Calculated properties

According to PET-OMAD-S (machine-learned potential), ordered Mg₀.₂Zn₀.₈Te₀.₄Se₀.₆ (Cm) has a bulk elastic modulus of 52 GPa. According to PET-MAD-S 1.6 (machine-learned potential), TaP4 (C2/c) has a bulk elastic modulus of 129 GPa. At the GGA-PBEsol level, pyrite-type PdN₂ (Pa3̄) shows a bulk elastic modulus of 70 GPa. At the GGA-PBEsol level, ordered AlAs₀.₅Sb₀.₅ (R3m) shows a bulk elastic modulus of 61 GPa. At the GGA-PBEsol level, Ta₂NbRu₃Ni₃Cu₃ (P1̄) shows a bulk elastic modulus of 243 GPa. At the GGA-PBEsol level, ordered Mg₀.₅Zn₀.₅S₀.₆₂₅Se₀.₃₇₅ (R3m) shows a bulk elastic modulus of 61 GPa. According to GGA-PBEsol, YInW2O8 (P-3m1) has a bulk elastic modulus of 34 GPa. At the MACE-MPA-0+D3(BJ) (machine-learned potential) level, CdAlPS (R3m) shows a bulk elastic modulus of 79 GPa. According to PET-OMat-S (machine-learned potential), barium palladium phosphide (BaPdP) (P6̄m2) has a bulk elastic modulus of 63 GPa. According to GGA-PBEsol, W3Rh (Pm-3m) has a bulk elastic modulus of 311 GPa. According to r²SCAN+rVV10, zinc tungsten sulfide (ZnWS₄) (C2/c) has a bulk elastic modulus of 34 GPa. At the PET-OMat-S (machine-learned potential) level, the Y-Ru-Cu compound Y₃Ru₂Cu (P4/mmm) shows a bulk elastic modulus of 91 GPa. According to GGA-PBEsol, the Sr-Al-Pd-Ga compound SrAlPd₂Ga (I4̄m2) has a bulk elastic modulus of 83 GPa. At the SevenNet-0 (machine-learned potential) level, ordered NaTa₀.₇₅Nb₀.₂₅O₃ (Im3̄m) shows a bulk elastic modulus of 190 GPa. At the GGA-PBEsol level, titanium tantalum carbide (TiTa₂C₂) (Immm) shows a bulk elastic modulus of 229 GPa. According to GGA-PBEsol, the Rh-Sn compound RhSn₂ (Fm3̄m) has a bulk elastic modulus of 114 GPa. At the GGA-PBEsol level, rhenium aluminum germanide (Re₆AlGe) (Pm3̄) shows a bulk elastic modulus of 310 GPa. According to GGA-PBEsol, BaCaAu2Bi2 (P-3m1) has a bulk elastic modulus of 47 GPa. According to optB88-vdW, Ba₂PbSnSe₃S (Pm) has a bulk elastic modulus of 39 GPa. According to PET-OMat-S (machine-learned potential), the Sr-Cu-Ir-In compound Sr₂CuIrIn₄ (Amm2) has a bulk elastic modulus of 49 GPa. At the PET-OMat-S (machine-learned potential) level, Ga₂AlPSb₂ (I4̄m2) shows a bulk elastic modulus of 64 GPa. At the PET-MAD-S 1.6 (machine-learned potential) level, ordered Ta₀.₂Nb₀.₈ (I4/m) shows a bulk elastic modulus of 111 GPa. According to GGA-PBEsol, AuPbAs (P3m1) has a bulk elastic modulus of 69 GPa. At the PET-OMAD-S (machine-learned potential) level, the Ti-Mo-Ir compound Ti₃MoIr₂ (Cmmm) shows a bulk elastic modulus of 206 GPa.